DFT results

Crystal; Space group; System; Method; Remark; Result
ordered Mg₀.₂Zn₀.₈S(112̄0) surface; R3m; slab thickness = 3.9 Å; DFT-PBE; -; "mean nearest-neighbor separation 2.278 angstrom; slab thickness d between the centres of the outermost atoms 2.471 angstrom; shortest interatomic distance d_min 2.256 angstrom"
Janus SnSSe; P3m1; sheet, 3 layers; PBE+D3(BJ); -; "mean nearest-neighbor separation 2.639 angstrom; out-of-plane distance between the outermost atoms 14.93 angstrom; average interlayer spacing 5.927 angstrom"
HfZrNbN3; I4mm; (110) surface, 4.5 Å film; DFT-PBEsol; -; "mean nearest-neighbor separation 2.179 angstrom; slab thickness d between the centres of the outermost atoms 2.482 angstrom; shortest interatomic distance d_min 2.123 angstrom"
CdI2-type HfS₂; -; two-dimensional (2D) nanosheet, 4-layer stack; PBE+D3(BJ); -; "mean nearest-neighbor separation 2.543 angstrom; out-of-plane distance between the outermost atoms 20.21 angstrom; average interlayer spacing 5.763 angstrom"
Mg₆S₃Te₂Se(101̄0) surface; P31m; slab thickness = 12.8 Å; DFT-PBE; -; "mean nearest-neighbor separation 2.500 angstrom; slab thickness d between the centres of the outermost atoms 11.72 angstrom; shortest interatomic distance d_min 2.375 angstrom"
W; -; (001) film, about 14 Å thick, with Au for the outermost W; DFT (LDA); -; "mean nearest-neighbor separation 2.714 angstrom; out-of-plane distance between the outermost atoms 12.59 angstrom; nearest-neighbour separation between a substitutional atom and the host film 2.798 angstrom"
hexagonal close-packed La(0001) surface; -; slab thickness = 9.1 Å; DFT-PBE; -; "mean nearest-neighbor separation 3.705 angstrom; slab thickness d between the centres of the outermost atoms 5.982 angstrom; shortest interatomic distance d_min 3.705 angstrom"
Sc2AlN3; Immm; (010) surface, 8.9 Å film; DFT-PBE; -; "mean nearest-neighbor separation 2.127 angstrom; slab thickness d between the centres of the outermost atoms 6.661 angstrom; shortest interatomic distance d_min 2.074 angstrom"
RhCo(001) surface; C2/m; slab thickness = 11.8 Å; DFT-PBEsol; -; "mean nearest-neighbor separation 2.503 angstrom; slab thickness d between the centres of the outermost atoms 10.18 angstrom; shortest interatomic distance d_min 2.455 angstrom"
Mg2SiSe6S; R3; sheet, 3 layers; PBE+D3(BJ); -; "mean nearest-neighbor separation 2.332 angstrom; out-of-plane distance between the outermost atoms 16.67 angstrom; average interlayer spacing 6.607 angstrom"
GaN; -; (101̄0) slab, about 11 Å thick, with aluminum in place of the outermost gallium; DFT-PBE; -; "mean nearest-neighbor separation 1.891 angstrom; out-of-plane distance between the outermost atoms 9.120 angstrom; nearest-neighbour separation between a substitutional atom and the host film 1.783 angstrom"
PtNiAl₃(112̄0) surface; P3m1; slab thickness = 6.2 Å; DFT-PBE; -; "mean nearest-neighbor separation 2.469 angstrom; slab thickness d between the centres of the outermost atoms 4.241 angstrom; shortest interatomic distance d_min 2.403 angstrom"
Si2CGe; R3m; (11-20) surface, 3.4 Å film; DFT-PBEsol; -; "mean nearest-neighbor separation 1.990 angstrom; slab thickness d between the centres of the outermost atoms 2.902 angstrom; shortest interatomic distance d_min 1.753 angstrom"
Nb2CO2Se; P21; (100) surface, 16.3 Å film; DFT-PBEsol; -; "mean nearest-neighbor separation 2.031 angstrom; slab thickness d between the centres of the outermost atoms 18.53 angstrom; shortest interatomic distance d_min 1.879 angstrom"
ZrSn2Se6; C2/m; sheet, 2 layers; rev-vdW-DF2; -; "mean nearest-neighbor separation 2.714 angstrom; out-of-plane distance between the outermost atoms 9.409 angstrom; average interlayer spacing 6.172 angstrom"
ZrSiC₂(101̄0) surface; P6₃mc; slab thickness = 8.5 Å; DFT-r2SCAN; -; "mean nearest-neighbor separation 1.921 angstrom; slab thickness d between the centres of the outermost atoms 8.297 angstrom; shortest interatomic distance d_min 1.800 angstrom"
AgSnTeSe(112̄0) surface; R3m; slab thickness = 4.2 Å; DFT-PBE; -; "mean nearest-neighbor separation 2.691 angstrom; slab thickness d between the centres of the outermost atoms 2.326 angstrom; shortest interatomic distance d_min 2.647 angstrom"
NiAs-type MnTe(101̄0) surface; -; slab thickness = 3.7 Å; DFT-PBE; not the ground state; "mean nearest-neighbor separation 2.829 angstrom; slab thickness d between the centres of the outermost atoms 2.312 angstrom; shortest interatomic distance d_min 2.829 angstrom"
Mg₂CdO₃(100) surface; C2/m; slab thickness = 13.2 Å; DFT-PBEsol; -; "mean nearest-neighbor separation 2.122 angstrom; slab thickness d between the centres of the outermost atoms 11.16 angstrom; shortest interatomic distance d_min 2.020 angstrom"
CaF2-type CoSi₂(110) surface; -; slab thickness = 9.4 Å; DFT-PBEsol; -; "mean nearest-neighbor separation 2.285 angstrom; slab thickness d between the centres of the outermost atoms 7.517 angstrom; shortest interatomic distance d_min 2.282 angstrom"
ordered Hf₀.₅Ti₀.₅Si(010) surface; P2₁/m; slab thickness = 3.7 Å; DFT-PBEsol; -; "mean nearest-neighbor separation 2.523 angstrom; slab thickness d between the centres of the outermost atoms 2.124 angstrom; shortest interatomic distance d_min 2.398 angstrom"
ordered Ta₀.₅Nb₀.₅C(112̄0) surface; R3̄m; slab thickness = 6.2 Å; DFT (LDA); -; "mean nearest-neighbor separation 2.102 angstrom; slab thickness d between the centres of the outermost atoms 4.662 angstrom; shortest interatomic distance d_min 2.050 angstrom"
CuPt-ordered In₀.₅Ga₀.₅As(112̄0) surface; R3m; slab thickness = 6.2 Å; DFT-PBEsol; -; "mean nearest-neighbor separation 2.493 angstrom; slab thickness d between the centres of the outermost atoms 4.817 angstrom; shortest interatomic distance d_min 2.430 angstrom"
GaAlNP(010) surface; Cm; slab thickness = 8.7 Å; DFT-PBEsol; -; "mean nearest-neighbor separation 1.999 angstrom; slab thickness d between the centres of the outermost atoms 7.947 angstrom; shortest interatomic distance d_min 1.817 angstrom"